Formula & Symmetry & Method & Result \\
\hline
monoclinic NaPaCl$_5$ & C2/c & r2SCAN+rVV10 & average Bader volume per Na atom 10.2 Å3; average Bader volume per Pa atom 19.8 Å3; average Bader volume per Cl atom 35.5 Å3 \\
triclinic C$_{34}$H$_{28}$S$_2$ & P$\bar{1}$ & r2SCAN+rVV10 & average Bader volume per C atom 10.5 Å3; average Bader volume per H atom 6.7 Å3; average Bader volume per S atom 25.8 Å3 \\
rhombohedral RbAg$_2$BiCl$_6$ & R3 & r2SCAN+rVV10 & average Bader volume per Rb atom 28.3 Å3; average Bader volume per Ag atom 19.8 Å3; average Bader volume per Bi atom 21.3 Å3; average Bader volume per Cl atom 31.0 Å3 \\
orthorhombic Y$_3$IrPt$_2$In$_2$Sn & Amm2 & DFT (r2SCAN) & average Bader volume per Y atom 15.2 Å3; average Bader volume per Ir atom 25.2 Å3; average Bader volume per Pt atom 29.1 Å3; average Bader volume per In atom 21.2 Å3; average Bader volume per Sn atom 22.3 Å3 \\
tetragonal SrMnGe & P4/nmm & r2SCAN+rVV10 & average Bader volume per Sr atom 21.1 Å3; average Bader volume per Mn atom 15.7 Å3; average Bader volume per Ge atom 34.4 Å3 \\
trigonal Zr$_3$Ag$_2$Zn$_4$ & P$\bar{3}$m1 & DFT (r2SCAN) & average Bader volume per Zr atom 16.4 Å3; average Bader volume per Ag atom 19.4 Å3; average Bader volume per Zn atom 17.4 Å3 \\
tetragonal Ni$_2$RhCu & I4/mmm & DFT (r2SCAN) & average Bader volume per Ni atom 10.7 Å3; average Bader volume per Rh atom 14.7 Å3; average Bader volume per Cu atom 10.5 Å3 \\
tetragonal Pu$_5$Ga$_3$ & I4/mcm & DFT (r2SCAN) & average Bader volume per Pu atom 24.0 Å3; average Bader volume per Ga atom 23.7 Å3 \\
orthorhombic Ti$_6$Pd$_5$Zn & Cmmm & DFT (r2SCAN) & average Bader volume per Ti atom 11.1 Å3; average Bader volume per Pd atom 20.4 Å3; average Bader volume per Zn atom 16.6 Å3 \\
K2B2Se3O10 & Pnma & DFT (r2SCAN) & average Bader volume per K atom 20.3 Å3; average Bader volume per B atom 1.2 Å3; average Bader volume per Se atom 17.3 Å3; average Bader volume per O atom 16.6 Å3 \\
TlAgUS3 & Cmcm & r2SCAN+rVV10 & average Bader volume per Tl atom 28.9 Å3; average Bader volume per Ag atom 18.7 Å3; average Bader volume per U atom 19.4 Å3; average Bader volume per S atom 26.4 Å3 \\
triclinic ordered K$_{0.5}$Li$_{0.5}$AgCl$_3$ & P1 & r2SCAN+rVV10 & average Bader volume per K atom 21.3 Å3; average Bader volume per Li atom 4.1 Å3; average Bader volume per Ag atom 16.8 Å3; average Bader volume per Cl atom 30.6 Å3 \\
trigonal In$_2$GeF$_6$ & P$\bar{3}$m1 & DFT (r2SCAN) & average Bader volume per In atom 26.1 Å3; average Bader volume per Ge atom 5.5 Å3; average Bader volume per F atom 14.2 Å3 \\
monoclinic La$_4$C$_2$N$_5$ & C2/m & DFT (r2SCAN) & average Bader volume per La atom 19.7 Å3; average Bader volume per C atom 6.9 Å3; average Bader volume per N atom 13.4 Å3 \\
orthorhombic RhAuSn$_4$ & Pbam & DFT (r2SCAN) & average Bader volume per Rh atom 21.4 Å3; average Bader volume per Au atom 24.2 Å3; average Bader volume per Sn atom 22.1 Å3 \\
orthorhombic TlBa$_2$LaO$_5$ & Cmc2$_1$ & DFT (r2SCAN) & average Bader volume per Tl atom 18.4 Å3; average Bader volume per Ba atom 23.6 Å3; average Bader volume per La atom 18.6 Å3; average Bader volume per O atom 15.5 Å3 \\
triclinic PdSn(BO$_3$)$_2$ & P$\bar{1}$ & DFT (r2SCAN) & average Bader volume per Pd atom 15.4 Å3; average Bader volume per Sn atom 9.8 Å3; average Bader volume per B atom 1.5 Å3; average Bader volume per O atom 12.8 Å3 \\
Na6Cu9(PO4)8 & P-1 & r2SCAN+U & average Bader volume per Na atom 8.2 Å3; average Bader volume per Cu atom 10.6 Å3; average Bader volume per P atom 2.8 Å3; average Bader volume per O atom 14.4 Å3 \\
tetragonal YNi$_2$Ga$_2$ & I4/mmm & DFT (r2SCAN) & average Bader volume per Y atom 15.5 Å3; average Bader volume per Ni atom 15.3 Å3; average Bader volume per Ga atom 17.2 Å3 \\
triclinic C$_6$H$_{16}$Cl$_2$P$_2$Sn & P$\bar{1}$ & r2SCAN+rVV10 & average Bader volume per Sn atom 27.9 Å3; average Bader volume per C atom 12.0 Å3; average Bader volume per P atom 12.1 Å3; average Bader volume per H atom 6.3 Å3; average Bader volume per Cl atom 32.6 Å3 \\
orthorhombic MgCo$_6$As$_2$P$_2$ & Amm2 & DFT (r2SCAN) & average Bader volume per Mg atom 5.4 Å3; average Bader volume per Co atom 10.9 Å3; average Bader volume per As atom 15.4 Å3; average Bader volume per P atom 15.2 Å3 \\
orthorhombic Ta$_{13}$W$_3$ & Amm2 & DFT (r2SCAN) & average Bader volume per Ta atom 17.2 Å3; average Bader volume per W atom 19.4 Å3 \\
monoclinic BiPaS$_4$ & C2/m & r2SCAN+rVV10 & average Bader volume per Bi atom 22.3 Å3; average Bader volume per Pa atom 19.0 Å3; average Bader volume per S atom 30.5 Å3 \\
hexagonal Rb$_3$OI & P6$_3$/mmc & r2SCAN+rVV10 & average Bader volume per Rb atom 29.7 Å3; average Bader volume per O atom 20.5 Å3; average Bader volume per I atom 61.6 Å3 \\
orthorhombic Pd$_5$In$_2$ & Pnma & DFT (r2SCAN) & average Bader volume per Pd atom 16.7 Å3; average Bader volume per In atom 14.9 Å3 \\
Sc2Fe3Si & R-3m & DFT (r2SCAN) & average Bader volume per Sc atom 10.9 Å3; average Bader volume per Fe atom 15.7 Å3; average Bader volume per Si atom 18.2 Å3 \\
tetragonal Mg$_4$PdZn & I422 & DFT (r2SCAN) & average Bader volume per Mg atom 9.8 Å3; average Bader volume per Pd atom 40.8 Å3; average Bader volume per Zn atom 33.4 Å3 \\
Sr4Mg3F14 & P-62m & DFT (r2SCAN) & average Bader volume per Sr atom 15.8 Å3; average Bader volume per Mg atom 4.7 Å3; average Bader volume per F atom 14.2 Å3 \\
tetragonal CaPt$_2$Si$_2$ & P4/nmm & DFT (r2SCAN) & average Bader volume per Ca atom 12.8 Å3; average Bader volume per Pt atom 24.6 Å3; average Bader volume per Si atom 12.4 Å3 \\
tetragonal La$_2$Ni$_3$AuGe$_4$ & P$\bar{4}$m2 & DFT (r2SCAN) & average Bader volume per La atom 20.7 Å3; average Bader volume per Ni atom 14.7 Å3; average Bader volume per Au atom 21.9 Å3; average Bader volume per Ge atom 17.9 Å3 \\
orthorhombic Cr$_2$IrPt & Pmm2 & DFT (r2SCAN) & average Bader volume per Cr atom 9.8 Å3; average Bader volume per Ir atom 18.2 Å3; average Bader volume per Pt atom 18.1 Å3 \\
orthorhombic Nb$_2$Zn$_3$Al$_3$ & Pmmm & DFT (r2SCAN) & average Bader volume per Nb atom 18.1 Å3; average Bader volume per Zn atom 15.7 Å3; average Bader volume per Al atom 12.7 Å3 \\